DFT results

Crystal	Space group	Case	Theory	Remark	E_f [eV per atom]
tetragonal Ag2 Cu7	I4/mmm	-	HSE06	doubtful: it includes the strain energy of another functional's geometry	0.05
rhombohedral Ge1 Rh1 Te3	R-3	ultrathin sheet, layer count 1	rMS-RPBEl	doubtful: it includes the strain energy of another functional's geometry	-0.33